Calculated properties

compound	space group	system	functional	remark	result
sinoite (Si2N2O)	-	complex of a N-on-O antisite and a substitutional C impurity at the N site, charge +1, spin 1/2, about C1 symmetry, nucleus: Si with 1 O at 1.61 Å, 2 N at 1.72 to 1.73 Å and 1 C at 1.89 Å, 2.93 Å from the atom with the most spin	PBEsol on HSE06 geometries	the isotropic part lacks core polarization	isotropic ²⁹Si hyperfine coupling a -38.4 MHz; axial ²⁹Si hyperfine coupling b (A∥ = a + 2b) -5.60 MHz
reaction Ru(CH2CHCHCH2)(PhEt)* + O* → Ru(cyclo[C(CHCH3)CHCHCHCHCH])(CH2CHCHCH2)* + OH* on Ru(0001) precovered with 7.5 O per nm²	-	1.59 nm² cell, PhEt: ethylbenzene	r2SCAN+rVV10//rev-vdW-DF2	the same calculation in rev-vdW-DF2 missed its lab check on clean surfaces' barriers; an adsorbate's ring lies on the surface, and has nearly left its metal; an adsorbed state may be short-lived; the barrier may be far too high, as the path may not begin at the reactant's lowest pose; the barrier may be too low, as DFT didn't follow the whole path	activation barrier from the separately adsorbed reactants 1.20 eV
a-In-Ga-O (cation ratio In:Ga = 2:1)	-	In atom (with a share of the trapped electrons; neighbours O at 2.16, 2.19, 2.26, 2.29 and 2.35 Å; nearest metal In at 2.75 Å; 2.08 Å from the defect) at an O vacancy (charge 0; the missing O was bonded to 4 In; nearest metals In at 1.8 Å, In at 2.1 Å, In at 2.3 Å, In at 2.7 Å and Ga at 3.7 Å)	r2SCAN ΔSCF	not checked against measurements; a learned potential made the glass	core-level In 3d binding-energy shift (relative to its element's mean in the defect-free film) -0.39 eV
CHF3 adsorbed on fluorinated rutile SnO2(110) with 4.7 terminal and 4.7 bridging F per nm²	-	coverage 0.78 per nm², intact	r2SCAN+rVV10	not checked against measurements; depends on the slab's thickness	adsorption energy (negative if bound) -0.35 eV
amorphous In-Ga-Zn oxide (In:Ga:Zn = 3:2:1)	-	Ga atom (bonded to 4 O; 3.75 Å from the defect) at an O vacancy holding one H (charge -1; as H on metal; the missing O was bonded to 2 In and 1 Ga; nearest metals Ga at 1.9 Å, In at 2.3 Å, In at 2.3 Å, In at 3.3 Å and In at 3.5 Å)	LAK on r2SCAN geometries	such values missed their lab check; a learned potential made the glass; it may ionize in a larger cell; metals trap two of the electrons, and in HSE06 such forms are almost never as stable as charge +1	quadrupole coupling C_Q of ⁷¹Ga 8.0 MHz
one F atom replacing one Al atom 2.9 Å under the Al-terminated (100) face of NiAl	-	F relaxes off the site	rev-vdW-DF2	this method missed its lab check on pure metals	segregation energy (from the like site 5.7 Å deep, negative if this site is favored) -1.11 eV
β-Ga2O3	C2/m	Li on Ga's site next to Si on Ga's site, in its lowest form at each charge	HSE	not checked against measurements	relaxation volume (charge -1, Fermi level at the valence band top) -1.4 Å³; relaxation volume (charge -1, Fermi level at the conduction band bottom) -8.8 Å³; slope of the formation energy with tensile biaxial strain in the (001) plane (charge -1, Fermi level at the valence band top) 7 meV/%; slope of the formation energy with tensile strain under uniaxial stress along [100] (charge -1, Fermi level at the valence band top) -10 meV/%
bare Ni(111) surface	-	ordered monolayer of the carboxylic acid C13H10O2 (R-COOH → RCOO* + ½ H2, R = biphenyl-4-yl), 3.21 molecules per nm², 1 per cell	rev-vdW-DF2	this kind of calculation missed its lab check	monolayer thickness (from the uncoated surface's top atom to the molecules', not counting H) 9.0 Å
Ge4SeS3	P-1	substitutional N impurity at the Se site, an ordered alloy, with the pure elements as reservoirs	rev-vdW-DF2 with HSE06 band edges	not checked against measurements	formation energy with Fermi level in mid gap 1.27 eV; most stable charge with Fermi level in mid gap -1 e
the reactant complex of the gas-phase insertion RhCl3 + SiHCl → Rh(SiHCl2)Cl2	-	singlet	ωB97X-D3(BJ)	-	Rh-Cl distance (bond that the reaction breaks) 2.22 Å; Rh-Cl Mayer bond order (bond that the reaction breaks) 0.83; Rh-Si distance (bond that the reaction forms) 3.33 Å; Rh-Si Mayer bond order (bond that the reaction forms) 0.04; Si-Cl distance (bond that the reaction forms) 2.35 Å; Si-Cl Mayer bond order (bond that the reaction forms) 0.60
SiC	P63mc	Al_Si at the C core of the vacancy-type Frank partial, 4H polytype, Burgers vector 1/4[0001], line along ⟨11-20⟩, fault plane (0001), lowest core structure found, one defect per 12.3 Å of line	HSE06 on r2SCAN geometries	the same calculation in r2SCAN missed its lab check in Si	binding energy to the dislocation (positive if they attract, Fermi level 0.74 eV above the valence band) 1.59 eV; binding energy to the dislocation (positive if they attract, Fermi level 2.27 eV above the valence band) 0.84 eV
amorphous In-Ga-Zn oxide (In:Ga:Zn = 2:3:1)	-	In atom (bonded to 6 O; 3.89 Å from the defect) at an O vacancy holding one H (charge +1; as H on metal; the missing O was bonded to 1 In, 2 Ga and 1 Zn; nearest metals Ga at 1.8 Å, Zn at 2.2 Å, In at 2.4 Å, Ga at 3.1 Å and Zn at 3.5 Å)	LAK on r2SCAN geometries	such values missed their lab check, which had only other elements; a learned potential made the glass; includes a lasting rearrangement of the glass	quadrupole coupling C_Q of ¹¹⁵In 208 MHz
reactant adduct in the vapor-phase protolysis step RuCl4 + HCOOH → Ru(HCOO)Cl3 + HCl	-	singlet	ωB97X-D3(BJ)	a ground state's spin is unsure	entropy at 298 K and 1 bar relative to the separated reactants -154.0 J/(mol K)
interstitial O near the interface of SiO2 on 4H-SiC(11-20)	-	7.4 Å into the 4H-SiC from interface 2, bonded to 1 C + 2 Si at charge +2, bonded to 4 Si at charge -2	r²SCAN	one site in one model; the same calculation in HSE06 missed its lab check	effective correlation energy U (charge 0) 3.05 eV
GaAs (F-43m) with Ca on 6.25% of the Ga sites (1.4×10²¹ cm⁻³)	-	periodic array of neutral dopants, at the undoped r2SCAN lattice, no spin-orbit coupling	LAK on r2SCAN geometries	the same calculation in HSE06 missed its lab check	rise of the absorption edge (undoped host with as many holes in rigid bands) 0.627 eV; optical effective mass (undoped host with as many holes in rigid bands) 0.453 m_e; unscreened plasma energy (undoped host with as many holes in rigid bands) 2.05 eV
a-InGaZnO (In:Ga:Zn = 5:1:3)	-	O atom (bonded to 1 In and 3 Zn; 3.78 Å from the defect) at an O vacancy holding one H (charge -1; as H on metal; the missing O was bonded to 1 In, 1 Ga and 1 Zn; nearest metals Zn at 1.5 Å, In at 2.1 Å, Ga at 2.5 Å, Zn at 3.3 Å and Zn at 3.4 Å)	r²SCAN	such values missed their lab check; a learned potential made the glass; it may ionize in a larger cell; metals trap two of the electrons, and in HSE06 such forms are almost never as stable as charge +1; the sign means little, as η is near 1	quadrupole coupling C_Q of ¹⁷O -1.41 MHz; field-gradient asymmetry η 0.94